CaCoSb2 (space group P4/nmm), at 6 GPa
functional: DFT (LDA)
remark: doubtful: differences from other cells or methods may come from unequal k-meshes, smearings or other settings
magnetocrystalline anisotropy (positive for an easy axis): 0.010 meV/atom
magnetocrystalline anisotropy per volume (positive for an easy axis): 0.080 MJ/m³

tetragonal Pd6NiBi (space group P4/mmm), ε = +2% along [001], all other strain components zero
functional: DFT-PBEsol
remark: doubtful
magnetocrystalline anisotropy (positive for an easy axis): -0.056 meV/atom